UNiGe (space group Pnma) was studied in DFT-r2SCAN, where its magnetic moment per atom equals 0.0 Bohr magnetons per atom.